gaseous In(NCO)2, name: bis(isocyanato)indium; r2SCAN-D4//ωB97X-D3(BJ) (remark: not checked against measurements); vertical ionization energy: 8.92 eV; adiabatic ionization energy: 8.23 eV; EA (vertical): 2.76 eV; adiabatic electron affinity Eea: 3.39 eV; VDE of the anion: 3.79 eV
H3PO4-mediated Si–O bond cleavage of Si(OH)F2-OH in water, 3 additional explicit H₂O, etchant at 1 mol L⁻¹, associative reaction path; r2SCAN-D4/SMD//B3LYP-D4 (remark: this method missed its lab check); Gibbs energy change ΔG for forming the prereaction complex from the separated reactants at 25 °C: 6.7 kJ mol⁻¹; Gibbs free energy change at 25 °C from the separated reactants to transition state 1 (Si-O bond-forming step): 28.8 kJ mol⁻¹; relative free energy ΔG of the adduct IM1 at 25 °C (separated reactants taken as zero): 12.7 kJ mol⁻¹; ΔG(IM2) relative to isolated reactants (adduct, T = 25 °C): 24.4 kJ mol⁻¹; ΔG(INT3, adduct) vs. separated reactants at 25 °C: 25.5 kJ mol⁻¹; TS3 free energy vs. free reactants (Si-O bond rupture, 25 °C): 29.0 kJ mol⁻¹
hydroxylated α-Al2O3(0001), with 15.3 bridging OH per nm², Cl atom (in AlCl2; bonded to Al; accepting an H bond from O; one of 2 alike) of the adsorbed product of the step O-H* + AlCl3 → O-AlCl2* + HCl, coverage 0.73 per nm²; r2SCAN ΔSCF on r2SCAN+rVV10 geometries (remark: not checked against measurements; the product may have lower forms); Cl 2p3/2 CLS vs. Al-bonded Cl in gas-phase AlCl3: -4.06 eV; initial-state term of ΔEB(Cl 2p3/2) relative to Cl attached to Al in AlCl3 gas: -2.95 eV; screening contribution to the Cl 2p3/2 binding energy shift with respect to Cl bound to Al in gaseous AlCl3: -1.11 eV
wurtzite Al0.750Mg0.125Hf0.125N, 180° domain wall, (11-20) wall plane, (11-20) armchair IDB, one 240-site random-alloy cell; r2SCAN+rVV10; a_single-domain: 3.203 Å; unit-cell parameter c in the single-domain state: 5.016 Å
α-gallium nitride, Zn interstitial (Zn_{i}), defects of charge +2, no scattering by free electrons or holes, mean over crystal directions; PBEsol (partly with r2SCAN force constants) + T-matrix and Boltzmann transport (remark: the same calculation in r2SCAN missed its lab check on dopants that give free carriers; the defect's scattering is probably a little low); threshold defect concentration (10% decrease in lattice thermal conductivity κ_lat, 300 K): 4.2e+18 per cm³; threshold defect concentration (50% decrease in lattice thermal conductivity κ_lat, 300 K): 6.2e+19 per cm³
amorphous SiBCN containing 8 atomic percent hydrogen (modeled as Si28B24N54C8H10), one Kr atom, at the bottleneck of one cell, ring of 4 Si, 3 B and 7 N atoms, centered 1.6 Å from the nearest atom of the unperturbed glass, shortest contact Kr–B 2.17 Å; transition-state theory on r2SCAN+rVV10 (remark: not checked against measurements; the glass is a bond-switching model; may hold only below about 10^5 Pa; uncertain by an order of magnitude or more; a real film may be far more permeable); log₁₀ gas permeability in mol·m/(m²·s·Pa), that cell, dilute limit, 25 °C: -112.2
Si(100)-(2×1), with one H on each dimer atom, C atom (in C4H9O; bonded to 2 H, O and C) of reacted butanal (turned into C4H9O (with H from the slab, on Si)), coverage 0.85 per nm²; r2SCAN on r2SCAN+rVV10 geometries (remark: other products may be lower); Bader charge on C in the ground state: 0.50 e; final-state Bader charge of C, including the core-hole charge: -0.57 e; ΔN_Bader of the adsorbate (core-hole state minus ground state, overestimates charge transfer): 0.17
amorphous SiO2 with 4.1×10¹⁴ OH/cm², reaction O-H* + Mo(C6H6)2 → O-Mo(C6H6)(C6H6·H)* at a full inhibitor layer of (dimethylamino)trimethylsilane (bound by SiMe3(NMe2) + H* → SiC3H9* + C2H7N; 2.8 per nm²), cell footprint 1.45 nm², gas pressure set to 10 Pa; transition-state theory on r2SCAN+rVV10 (remark: not checked against measurements; a spectator ligand has slipped on or left its metal; one patch of a glass that a learned potential made; the slab has a lower form; with estimated vibrations); Arrhenius activation energy of the surface reaction starting from the adsorbed state at 250 °C: 3.27 eV; log10 of the attempt frequency for reaction from the adsorbed state in s⁻¹ at 250 °C: 12.0; log k (base 10, k in s⁻¹) for the surface reaction from the adsorbed state at 250 °C: -19.5; log10(k_rev/s⁻¹) at 250 °C: 3.5
wurtzite GaN with Lu on 25% of the cation sites, stress-free, one quasi-random Ga36Lu12N48 cell, lowest unconstrained path found for polarization reversal in 48 formula units; r2SCAN+rVV10 (remark: not checked against measurements); energy barrier for polarization reversal: 88.6 meV per formula unit
a free-standing (-101) film of 6 cation layers cut from monoclinic (P21/c) HfO2, bare; r2SCAN+rVV10 (remark: not checked against measurements); mean metal–ligand bond distance ⟨d⟩ in metal layer 1 numbered from the surface and averaged over the two faces: 2.029 Å; mean metal–ligand bond distance ⟨d⟩ in metal layer 2 numbered from the surface and averaged over the two faces: 2.120 Å; mean metal–ligand bond distance ⟨d⟩ in metal layer 3 numbered from the surface and averaged over the two faces: 2.146 Å
one Cu atom on free-standing monolayer 1T-PtSe2 with one Pt vacancy; r2SCAN+rVV10 (remark: this method missed its lab check; may not be converged); energy of the transition state for crossing the sheet, with the free atom as zero: -2.39 eV; saddle-point energy for Cu permeation through the sheet, relative to bulk Cu: 1.75 eV; energy relative to an adatom on the pristine sheet at the transition state for passing through: -0.27 eV
polar orthorhombic (Pca2_1) ZrO2, Al on 12.5% of cation sites, Ge on 6.25% of cation sites, compensating O vacancies on 3.12% of O sites, cell and ions relaxed to zero stress, single Zr26Al4Ge2O62 SQS cell, single-domain state, 1 along the long axis, 3 along P measured from the fluorite phase; HSE06 hybrid DFT (remark: not checked against measurements; the polar phase is strongly distorted); piezoelectric modulus e33: -1.55 C m⁻²; piezoelectric modulus e31: -1.87 C m⁻²; piezoelectric modulus e32: -1.16 C m⁻²; piezoelectric modulus e15: 0.03 C m⁻²; piezoelectric modulus e24: 0.47 C m⁻²
gaseous OCHCHCO, 10 Pa in a N2 background of 100 Pa; unimolecular rate theory on ωB97M(2)//PBE0-D3(BJ) (remark: the same calculation in ωB97M-V missed its lab check on main-group rates; faster routes may be missing; the fastest channel needs a change of spin, so may be far slower; a species has a lower, rearranged form); log10 of an upper bound on the total one-step unimolecular decomposition rate in s⁻¹ at 100 °C: -27.2; log10 of an upper bound on the total one-step unimolecular decomposition rate in s⁻¹ at 200 °C: -18.2; log10 of an upper bound on the total one-step unimolecular decomposition rate in s⁻¹ at 300 °C: -12.4; log10 of an upper bound on the total one-step unimolecular decomposition rate in s⁻¹ at 400 °C: -8.4; conservative (lower-bound) decomposition temperature, total one-step unimolecular rate of 0.01 s⁻¹: 680 °C
the reaction Ti(HCl)(NH2)* → Ti(NH2)* + HCl* on N/Ti-terminated TiN(100); r2SCAN+rVV10//rev-vdW-DF2 (remark: the same calculation in rev-vdW-DF2 missed its lab check; freeing the products takes more than this barrier; a reactant or product has no intact minimum); transition-state energy relative to the adsorbed reactant: 0.43 eV
the reaction Si(CH3)2(OC(CH3)(CHC(CH3)(O)))* → Si(CH3)(OC(CH3)(CHC(CH3)(O)))* + CH3* on Mo(110); rev-vdW-DF2 (remark: not checked against measurements); energy of reaction with all species adsorbed separately: -0.39 eV
InGaZnO4 in the amorphous phase, Ga atom (bonded to 4 O at 1.84 to 1.86 Å), quenched sample no. 3, free of defects; r2SCAN with semicore states (remark: such values missed their lab check; a learned potential made the glass; the sign means little, as η is near 1); ⁷¹Ga quadrupolar coupling constant C_Q: 12.6 MHz